## Ta<sub>4</sub>Ru<sub>2</sub>N<sub>3</sub> [C2/m], under biaxial strain of +0.75% in the (001) plane
LAK results
D(E) averaged from about 0.2 eV below to about 0.2 eV above E<sub>F</sub>: 0.524 states/eV per atom

## HfSi [Cmmm]
rSCAN results
D(E) averaged from about 0.2 eV below to about 0.2 eV above E<sub>F</sub>: 0.389 states/eV per atom

## LaAgO<sub>3</sub> [Pm-3m], under an applied pressure of 5 GPa
r²SCAN results
D(E) averaged from about 0.2 eV below to about 0.2 eV above E<sub>F</sub>: 0.164 states/eV per atom

## TiNbGe<sub>4</sub> [F222], under an applied pressure of 10 GPa
r²SCAN results
D(E) averaged from about 0.2 eV below to about 0.2 eV above E<sub>F</sub>: 0.282 states/eV per atom

## Fe<sub>4</sub>Pd [I4/mmm]
GGA-PBEsol results
D(E) averaged from about 0.2 eV below to about 0.2 eV above E<sub>F</sub>: 0.972 states/eV per atom
spin polarization around the Fermi energy: -63.01 %
largest atomic spin magnetic moment: 2.879 μ_B

## Nb<sub>4</sub>AsP<sub>3</sub> [Pmm2], uniaxial strain ∥ [010]: -0.75%
GGA-PBEsol results
remark: doubtful
D(E) averaged from about 0.2 eV below to about 0.2 eV above E<sub>F</sub>: 0.132 states/eV per atom

## TiW<sub>3</sub>C<sub>2</sub>N<sub>2</sub> [P3m1]
GGA-PBEsol results
D(E) averaged from about 0.2 eV below to about 0.2 eV above E<sub>F</sub>: 0.366 states/eV per atom

## Na2Cl3 [R-3c]
GGA-PBEsol results
D(E) averaged from about 0.2 eV below to about 0.2 eV above E<sub>F</sub>: 0.762 states/eV per atom